Calculated properties

Within RPBE on rescaled r2SCAN geometries, cleavage through a sheet of Re on Cu sites in the (111) plane of Cu (Fm-3m, cubic) (4.52 Re per nm² or 1 per 4 primitive cells of the plane, neutral cell, cut between atomic planes 2.06 Å apart) (remark: the same calculation in r2SCAN missed its lab check; may be of another magnetic state) is found to have an E_seg per Re atom (bulk → relaxed cleavage surface, negative values weaken cohesion) of 0.58 eV and a relaxed (W_sep − W_sep,pure)/W_sep,pure of 17.9 %.
gaseous CuH2 (name: copper dihydride) was studied in B2GP-PLYP-D3(BJ)//ωB97X-D3(BJ) (remark: not checked against measurements), where its ionisation energy (vertical) equals 9.25 eV and its anion VDE equals 3.29 eV.
Within r2SCAN, one excess H2O in molecular or dissociated (2 OH) form in a-InGaZnO4 generated by melt quenching at 3 K/ps (at a site beside a void where it rests at charge 0 as two hydroxyls, with O bonded to Ga at 1.92 Å, Zn at 1.96 Å, and O bonded to Ga at 1.92 Å, Zn at 2.06 Å, In at 2.28 Å, Fermi level at the conduction band minimum, against water vapour) (remark: a learned potential made the glass; not checked against measurements, and a related check on crystals missed; without dispersion; one site in one model) is found to have an E_form, charge state 0 of -1.42 eV.
Within ωB97X-D3(BJ), gaseous In(SH)2 (name: bis(sulfanyl)indium) is found to have a r(In-S) (center to ligand) of 2.399 angstrom and an angle S-In-S of 115 degrees.
An O atom (bonded to 3 Ga; 3.81 Å from the defect) at interstitial H (charge +1; as a hydroxyl; nearest metals Ga at 2.4 Å, Ga at 2.5 Å, Ga at 2.7 Å, Ga at 3.1 Å and Ga at 3.3 Å) in glassy Ga2O3 was studied in LAK on r2SCAN geometries (remark: such values missed their lab check; a learned potential made the glass; includes a lasting rearrangement of the glass), where its nuclear quadrupole coupling constant C_Q of ¹⁷O equals 4.78 MHz.
the removal of one fluorine atom from an isolated BOF2 molecule to leave BOF was studied in PBE0-D3(BJ)//ωB97X-D3(BJ) (remark: not checked against measurements), where its bond dissociation energy at 0 K equals 3.22 eV.
Within LDA on r2SCAN+rVV10 geometries, polar orthorhombic Pca2₁ ZrO2 with Y on an Zr site paired with a vacant O site at the 180° domain wall on (010) (with the tetragonal pattern reversed and the polar layers in register, which is locally Pbca, charge +1, defect at (0, 0, 0) and (-0.25, -0.25, 0.25) of the non-polar parent's cell, 3-fold O site, one defect per 54 Å² of wall, wall moving with oxygen crossing the cation plane) (remark: not checked against measurements) is found to have a domain-wall propagation barrier in the absence of the defect, at equal wall area of 0.690 eV.
Within ωB97M-V//ωB97X-D3(BJ), the gas-phase dissociation AlMe2(nBu) → AlMe(nBu) + CH3 (remark: not checked against measurements) is found to have a bond dissociation energy at 0 K of 3.67 eV.
Within r2SCAN + Kubo-Greenwood on PBEsol geometries, randomly placed Al atoms on Rh sites in RhAl (Pm-3m, cubic) (6.1 per 100 lattice sites, or 12% of the Rh sites, atoms at rest, averaged over directions) (remark: not checked against measurements) is found to have a residual resistivity ρ_0 of 95.9 μΩ-cm and a ρ_res/c (c = defect concentration) of 16 μΩ cm per % of sites.
Within B3LYP-D4/C-PCM with 12 explicit outer waters, [Cu(C3H2O4)(H2O)3] in water (square pyramidal, doublet, ligand bound by 2 carboxyl O; ligand, in any protonation state: malonate) is found to have an average Cu–O(carboxyl) bond length of 1.958 angstrom, an average Cu–OH₂ bond length of 2.107 angstrom, a number of hydrogen bonds accepted from the solute by outer-shell water molecules of 6 and a number of HOH···solute hydrogen bonds from the outer waters of 6.
B–N bond scission of BN* to B* + N* over Mo(321) was studied in harmonic transition-state theory on rev-vdW-DF2 (remark: this method missed its lab check on barriers), where its log10 k_f(200 °C) in s⁻¹ equals -2.6, its log10 k_f(300 °C) in s⁻¹ equals 0.2, its log10 k_f(400 °C) in s⁻¹ equals 2.1 and its log10 k_b (s⁻¹ per site, unit coverages) at 300 °C equals 5.6.
A Zn atom (bonded to 4 O; 2.39 Å from the defect) at interstitial H (charge +1; as a hydroxyl; nearest metals Zn at 2.3 Å, Zn at 2.4 Å, Zn at 2.4 Å, Zn at 2.5 Å and Zn at 2.9 Å) in amorphous indium zinc oxide with an atomic In:Zn ratio of 1:5 was studied in HSE06 on r2SCAN geometries (remark: such values missed their lab check; a learned potential made the glass; includes a lasting rearrangement of the glass), where its ⁶⁷Zn NMR quadrupolar coupling parameter C_Q equals -17.4 MHz.
Within HSE06, H_i in a-In2O3 (remark: a learned potential made the glass; probably too shallow; leaves out levels buried in the valence band) is found to have a site-to-site standard deviation of the filled Kohn-Sham H level, q = -1 of 0.15 eV.
orthorhombic Pca2_1 ZrO2 with Y and Ge on 6.25% and 3.12% of the cation sites and compensating V_O on 1.56% of the O sites (stress-free, one quasi-random Zr29Y2GeO63 cell, uniform polarization reversal with the polar and spacer layers swapping roles) was studied in r2SCAN+rVV10, where its average anion displacement relative to the cations equals 0.495 angstrom and its effective charge of an anion over its travel equals -1.97 e.
Within HSE06 on r2SCAN geometries, a Ga atom (neighbours O at 1.82, 1.82 and 1.86 Å; nearest metal Ga at 2.63 Å; 2.13 Å from the defect) at an O vacancy (charge +1; the missing O was bonded to 2 Ga and 1 Zn; nearest metals Ga at 1.1 Å, Ga at 2.1 Å, Zn at 2.4 Å, Zn at 3.1 Å and Zn at 3.6 Å) in amorphous multicomponent oxide with In, Ga and Zn cations in a mole ratio of 1:3:6 (remark: not checked against measurements; a learned potential made the glass; this method's Ga and In couplings were 30 to 70% too small in two measured radicals; the isotropic part lacks core polarization; this form is never the stable one in HSE06) is found to have a ⁶⁹Ga isotropic HFC constant of 733 MHz, a principal hyperfine parameter A_ii(⁶⁹Ga), smallest by absolute value of 666 MHz, an intermediate-magnitude principal value of the ⁶⁹Ga hyperfine tensor of 670 MHz and a ⁶⁹Ga hyperfine coupling A_zz (largest-magnitude principal value) of 863 MHz.
Within unimolecular rate theory on ωB97M-V//PBE0-D3(BJ), gaseous CH3C(CH3)C(CH3)CH3 (10 Pa in 100 Pa of N2) (remark: this method missed its lab check on main-group rates; faster routes may be missing) is found to have a log10(k_tot/s⁻¹) for one-step unimolecular decomposition at 100 °C of -24.6, a log10(k_tot/s⁻¹) for one-step unimolecular decomposition at 200 °C of -16.7, a log10(k_tot/s⁻¹) for one-step unimolecular decomposition at 300 °C of -11.5, a log10(k_tot/s⁻¹) for one-step unimolecular decomposition at 400 °C of -7.9 and an onset temperature of one-step unimolecular decomposition, criterion k_tot = 0.01 s⁻¹ of 650 °C.